| Compound | Symmetry | Functional | Remark | Mixing energy relative to FeC2N2S2 and FeC2N2Se2 in the C2/m structure [meV atom⁻¹] | Poisson's ratio (Hill) |
|---|---|---|---|---|---|
| FeC2N2SeS | Cm | rVV10 | not the ground state | 1.640 | 0.299 |